Computed values

compound	symmetry	case	theory	D(E) averaged from about 0.4 eV below to about 0.4 eV above EF [states/eV per atom]
W2OF8	C2/m	-	vdW-DF-C09	0.485
BaLaZn4	P6/mmm	-	BLYP	0.856
V3Cr2W7	Immm	+2.4% (100) biaxial strain	r2SCAN+SOC	0.516
Sn7Ge4Si	P3m1	(0001) in-plane biaxial strain of +2.4%, no out-of-plane cell relaxation	PBEsol+D3(BJ)	0.138
AlB2-type niobium diboride	-	-	LDA	0.344
Pt8B3C	P422	lattice fixed to that of Fe8B3C	HSE	0.295
MoZr3Nb2N6	P-6m2	lattice fixed to that of HfZr3Nb2N6	r2SCAN+SOC	0.475
Pt3MoSe2Te6	P3m1	-	r2SCAN-L	0.498